DFT results

Mg2Ca4Te5S in C2/m was studied in r²SCAN, where its energy of formation equals -1.66 eV per atom.

La2CoCuC in P4/mmm was studied in optB88-vdW (remark: doubtful: it includes the strain energy of another functional's geometry), where its energy of formation equals -0.29 eV per atom.

TiHfNS in P63mc was studied in r²SCAN, where its energy of formation equals -1.72 eV per atom.

In3RuBa in Pm-3m was studied in r²SCAN, where its energy of formation equals -0.39 eV per atom.

Within LDA, ZnGaYLa in F-43m is found to have an energy of formation of -0.46 eV per atom.

Within LDA, InSbTeO6 in P312 (remark: doubtful: it relaxed to a cell whose proportions differ from the given one's by over 8%) is found to have an energy of formation of -1.32 eV per atom.

Within SCAN, Li3Sr3P2Sb in P-62m (remark: doubtful: it includes the strain energy of another functional's geometry) is found to have an energy of formation of -1.09 eV per atom.

HfV2C2N in P3m1 was studied in r²SCAN, where its energy of formation equals -0.96 eV per atom.

In4NSb2As in Pm was studied in SevenNet-l3i5 (machine-learned potential), where its energy of formation equals 0.03 eV per atom.

GdSF in P4/nmm was studied in SevenNet-l3i5+D3(BJ) (machine-learned potential), where its energy of formation equals -3.16 eV per atom.

Within RPA@r²SCAN, GaZn2W in P4/mmm is found to have an energy of formation of 0.16 eV per atom.

MnY2ZnMg2 in I4mm was studied in HSE06, where its energy of formation equals -0.11 eV per atom.

Zn3Be2Se5 in R3m was studied in GGA-PBEsol, where its energy of formation equals -0.68 eV per atom.

Zn2NiSc3 in P4/mmm was studied in optB88-vdW, where its energy of formation equals -0.46 eV per atom.

Within PET-MAD-S 1.6 (machine-learned potential), AlCdMgCa3 in I4/mmm is found to have an energy of formation of -0.21 eV per atom.

Ga2MgO4 in Cmcm was studied in HSE06 (remark: doubtful: it includes the strain energy of another functional's geometry), where its energy of formation equals -2.12 eV per atom.

Mo8Pd in I4/mmm was studied in r²SCAN+SOC, where its energy of formation equals 0.12 eV per atom.

Within HSE06, MoPt3 in R-3m is found to have an energy of formation of -0.20 eV per atom.

In8AuAg3 in Pm-3m was studied in GGA-PBEsol, where its energy of formation equals -0.08 eV per atom.

AlInBP3 in Cm was studied in r²SCAN, where its energy of formation equals -0.33 eV per atom.

AlPd2Fe2 in R-3m was studied in r²SCAN+rVV10, where its energy of formation equals -0.34 eV per atom.

Within r²SCAN+D3(BJ), SnBe2SiAs4 in I-4 (remark: doubtful: it includes the strain energy of another functional's geometry) is found to have an energy of formation of -0.26 eV per atom.

Within vdW-DF, Ca4AsTe2Cl in I4/mmm is found to have an energy of formation of -1.84 eV per atom.

GaZn2Zr in P4/mmm was studied in optB86b-vdW, where its energy of formation equals -0.45 eV per atom.